First-principles data

When the reaction Mg (adatom) + In (top layer) → Mg (top layer) + In (adatom) (an adatom's exchange into the top layer) on clean InN(11-20) (1.40 nm² cell) is calculated with transition-state theory on rev-vdW-DF2//r2SCAN+rVV10 (remark: not checked against measurements), the log₁₀ of the first-order rate constant for barrier crossing at 400 °C, in s⁻¹ is 9.6, the log₁₀ of the first-order rate constant for barrier crossing at 550 °C, in s⁻¹ is 10.2 and the log₁₀ of the first-order rate constant for barrier crossing at 700 °C, in s⁻¹ is 10.5. We ran r2SCAN+rVV10 on an inhibitor layer of ethanethiol (bound by EtSH → C2H5S* + ½ H2) on clean (110) facet of Mo (1.54 nm² cell, 0.7 molecules per nm²) and found that its mean sulfur-molybdenum bond length to the surface is 2.43 Å, its Bader charge of the largest adsorbed moiety of a molecule, averaged over the molecules is -0.58 e and its supercell dipole moment change from the uninhibited surface, positive when the positive end points to the vacuum is 0.47 e Å. When gaseous IrCp(CO)(PMe3) (name: carbonyl(cyclopentadienyl)(trimethylphosphine)iridium) is calculated with binary-encounter-Bethe (BEB) theory on Hartree-Fock orbitals with an ωB97M-V threshold (remark: not checked against measurements; Hartree-Fock's electronic state may differ from DFT's), the total electron-impact ionization cross section at 50 eV is 29.8 Å², the total electron-impact ionization cross section at 70 eV is 31.5 Å², the total electron-impact ionization cross section at 100 eV is 30.8 Å², the total electron-impact ionization cross section at 200 eV is 24.5 Å², the total electron-impact ionization cross section at 500 eV is 14.4 Å² and the total electron-impact ionization cross section at 1000 eV is 8.77 Å². We ran r2SCAN on r2SCAN+rVV10 geometries on the reaction Hf-O + H2 → Hf-H + H-O of one molecule with one Hf-O bond in HfO2 glass (mean over 3 typical bonds) (remark: barely checked against measurements; a learned potential made the glass; probably about 0.2 eV too low, to judge by coupled cluster on molecules; the search is unsure in glasses with a metal; at some sites the attacked bond doesn't fully break; at some sites a higher saddle may lie on the way) and found that its transition-state energy relative to the gas-phase molecule and pristine glass is 2.39 eV. When a Zn atom (neighbours O at 1.90, 1.96, 2.03 and 2.16 Å; nearest metal Zn at 3.04 Å; 4.82 Å from the defect) at an O vacancy (charge +1; the missing O was bonded to 2 In and 1 Ga; nearest metals In at 1.5 Å, Ga at 2.6 Å, In at 2.7 Å, Zn at 3.2 Å and In at 4.7 Å) in amorphous multicomponent oxide with In, Ga and Zn cations in a mole ratio of 4:1:1 is calculated with LAK on r2SCAN geometries (remark: a learned potential made the glass; this form is never the stable one in HSE06), the l = 0 component of the spin population in the atom's PAW augmentation sphere is 0.003 electrons, the p contribution to the atom's net spin in its projector augmented-wave (PAW) sphere is 0.002 electrons and the d spin density integrated over the atom's PAW sphere is 0.000 electrons. We ran rev-vdW-DF2//r2SCAN+rVV10 on the reaction GeH3SiH3(g) → GeH2SiH3* + H* (dissociative adsorption) at two neighbouring rebonded atoms at a step's foot (bare Si and bare Si) on otherwise hydrogen-covered silicon (001)-(2×1) surface with SB steps in the rebonded configuration (4.73 nm² cell) (remark: not checked against measurements) and found that its E_ads of the unreacted molecule (negative = bound) is -0.67 eV and its reaction energy relative to the separated reactants is -2.71 eV. When one Mo atom on free-standing monolayer 1T-HfSe2 with two Se vacancies, one in each face and as close as they can be is calculated with RPBE on r2SCAN+rVV10 geometries (remark: the same calculation in r2SCAN+rVV10 missed its lab check; may not be converged; includes a lasting relaxation of the sheet; the empty opening is metastable), the transition-state energy relative to the isolated atom, for passage through the sheet is -2.28 eV and the transition-state energy of through-layer migration, adatom on the pristine layer as reference is 0.57 eV. We ran r2SCAN with spin–orbit coupling + Boltzmann transport with a constant mean free path on tetragonal Hf2Zn (I4/mmm) (r2SCAN structure) (remark: the same calculation in r2SCAN missed its lab check) and found that its apparent Hall density at T = 295 K based on the magnitude of the average RH is 2.03 ×10²² cm⁻³ and its Hall mobility per nanometre of carrier mean free path (T = 295 K) is 2.37 cm² V⁻¹ s⁻¹. When an O atom (bonded to 3 In; 1.93 Å from the defect) at interstitial H (charge -1; as a hydroxyl; nearest metals Ga at 2.3 Å, In at 2.8 Å, In at 2.9 Å, In at 3.2 Å and In at 3.3 Å) in InGaZnO4 in the amorphous phase is calculated with HSE06 on r2SCAN geometries (remark: such values missed their lab check; a learned potential made the glass; it may ionize in a larger cell; metals trap two of the electrons, and in HSE06 such forms are almost never as stable as charge +1), the ¹⁷O C_Q is 4.27 MHz. When an unsupported 1.84-nm-thick nanosheet with (010) faces, made of orthorhombic NiSi (Pnma) (11 atomic layers, with 3.5 N atoms/nm² adsorbed in an ordered layer on the top face) is calculated with PBEsol on rescaled r2SCAN geometries, the DOS at EF per conductor atom is 0.299 states/(eV atom). We ran rev-vdW-DF2 with HSE06 band edges on carbon incorporated on the antimony sublattice in GaSb-I (with the pure elements as reservoirs) (remark: an unsure finite-size correction; not checked against measurements) and found that its defect formation enthalpy with the Fermi energy at midgap is 1.92 eV and its most stable charge state with the Fermi level at midgap is -1 e. We ran a collision-limit estimate on r2SCAN-D4//PBE0-D3(BJ) on the gas-phase reaction YCp2(SiH3) → YCp2 + SiH3 (remark: not checked against measurements) and found that its log10 of an upper bound on the high-pressure rate constant in s⁻¹ at 200 °C is -11.0, its log10 of an upper bound on the high-pressure rate constant in s⁻¹ at 300 °C is -6.0 and its log10 of an upper bound on the high-pressure rate constant in s⁻¹ at 400 °C is -2.5.